Computed values

Within DD-r2SCAN, the Fᵢ-Fe(Ga) associate in wurtzite GaN [#186] (net magnetization 3 μB (q = +1), 4 μB (q = 0), metastable geometry for q = 0) (remark: the same atoms are lower as another defect; may be a broken-symmetry spin state; the pair isn't bound at some charges) is found to have a transition level above valence band (+1/0) of 0.44 eV and a transition level below conduction band (+1/0) of 3.25 eV.

Mo on In's site in InAlP2 [P-4m2] was studied in DD-RSH-CAM (remark: less sure for a partly filled d or f shell), where its transition level above valence band (+1/0) equals 1.11 eV, its transition level below conduction band (+1/0) equals 1.27 eV, its transition level above valence band (0/-1) equals 1.90 eV and its transition level below conduction band (0/-1) equals 0.47 eV.

paired Nb_W and O_Se substitutionals at adjacent sites in free-standing monolayer 2H-WSe₂ was studied in r2SCAN+rVV10 with spin–orbit coupling (remark: a carrier spreads over the cell; such values missed their lab check), where its transition level above valence band (0/-1) equals 0.34 eV, its transition level below conduction band (0/-1) equals 1.07 eV and its transition level relative to the vacuum level (0/-1) equals -4.74 eV.

The point defect Mg(Al) in rhombohedral LaAlO₃ was studied in DFT-HSE06 (remark: r2SCAN misplaces the host's 4f levels; a lower state may be missing; a charge may not be stable; the host's gap may be too narrow; not checked against measurements), where its transition level above valence band (0/-1) equals 0.35 eV and its transition level below conduction band (0/-1) equals 5.13 eV.

The point defect Sn(C) in Si₂CN₄ [#41] was studied in DD-RSH-CAM, where its transition level above valence band (+1/0) equals 1.76 eV, its transition level below conduction band (+1/0) equals 5.70 eV, its transition level above valence band (0/-1) equals 3.55 eV, its transition level below conduction band (0/-1) equals 3.91 eV, its transition level above valence band (-1/-2) equals 4.64 eV and its transition level below conduction band (-1/-2) equals 2.81 eV.

Mn on Al's site in wurtzite AlN [P63mc] (net spin 2 μB at charge +2 and 3 μB at charge +1) was studied in DFT-HSE06, where its transition level above valence band (+2/+1) equals 0.72 eV and its transition level below conduction band (+2/+1) equals 4.87 eV.

Within r2SCAN with HSE06 band edges, Pd on B's site in cubic BAs [F-43m] (remark: less sure for a partly filled d or f shell) is found to have a transition level above valence band (+1/0) of 0.63 eV, a transition level below conduction band (+1/0) of 1.20 eV, a transition level above valence band (0/-1) of 1.25 eV and a transition level below conduction band (0/-1) of 0.58 eV.

Within DFT-r2SCAN, the v(In)-Si(In) associate in CuAu-I ordered InGaAs₂ [#115] (ordered alloy, ground-state structure in each charge state) (remark: the spin is unsure; not checked against measurements) is found to have a transition level above valence band (0/-1) of 0.01 eV, a pressure coefficient of the transition level's height above the valence band (0/-1) of -28 meV/GPa and a pressure coefficient of the transition level's depth below the conduction band (0/-1) of 124 meV/GPa.

Within DFT-r2SCAN, the Ti(Si)-Ge(Si) associate in 4H-SiC (Si_h–Si_k site pair, M(q = 0) = 0 μ_B, M(q = -1) = 1 μ_B) (remark: the pair isn't bound at some charges; one charge would lose its carrier to a band; this method missed its lab check) is found to have a transition level above valence band (0/-1) of 2.74 eV and a transition level below conduction band (0/-1) of -0.13 eV.

Within HISS, the point defect v(Zn) in cubic ZnSe (overall spin moment 1 μB when the defect charge is -1, 0 μB when it is -2) (remark: this method missed its lab check) is found to have a transition level above valence band (-1/-2) of 0.86 eV and a transition level below conduction band (-1/-2) of 2.00 eV.

Within DD-r2SCAN, the Liᵢ-Al(Si) associate in alpha-quartz SiO₂ [#154] (minimum-energy configuration at every charge state) (remark: not checked against measurements) is found to have a transition level above valence band (+1/0) of 1.99 eV, a pressure coefficient of the transition level's height above the valence band (+1/0) of 17 meV/GPa and a pressure coefficient of the transition level's depth below the conduction band (+1/0) of 111 meV/GPa.

Y on Ca's site next to a vacancy of F in CaF2 [Fm-3m] (in its lowest form at each charge) was studied in DFT-HSE06 (remark: not checked against measurements), where its transition level above valence band (0/-1) equals 9.10 eV, its pressure coefficient of the transition level's height above the valence band (0/-1) equals 42 meV/GPa and its pressure coefficient of the transition level's depth below the conduction band (0/-1) equals 34 meV/GPa.

F on O's site next to Sc on Hf's site in monoclinic HfO2 [P21/c] (in its lowest form at each charge) was studied in DFT-HSE06 (remark: not checked against measurements), where its transition level above valence band (0/-1) equals 5.67 eV, its pressure coefficient of the transition level's height above the valence band (0/-1) equals 14 meV/GPa and its pressure coefficient of the transition level's depth below the conduction band (0/-1) equals -14 meV/GPa.

Within r2SCAN with HSE06 band edges, the point defect Ruᵢ in zircon-type ZrSiO₄ (remark: a lower state may be missing; less sure for a partly filled d or f shell; an unsure finite-size correction; the carriers may be the host's own; a charge may not be stable; the host's gap may be too narrow) is found to have a transition level above valence band (+5/+4) of 0.37 eV and a transition level below conduction band (+5/+4) of 6.08 eV.

Within HISS, the point defect C(O) in sapphire (Al₂O₃) (overall spin moment 2 μB when the defect charge is 0, 1 μB when it is -1) (remark: this method missed its lab check) is found to have a transition level above valence band (0/-1) of 4.42 eV and a transition level below conduction band (0/-1) of 5.02 eV.

an extra La atom in amorphous MgAl2O4 (mean over cells' lowest sites) was studied in HSE06 on r2SCAN geometries (remark: not checked against measurements; a learned potential made the glass; charge or spin leaves the guest in some cells; a charge between them is left out, as it didn't stay on the guest), where its transition level above valence band (+3/+1) equals 4.19 eV.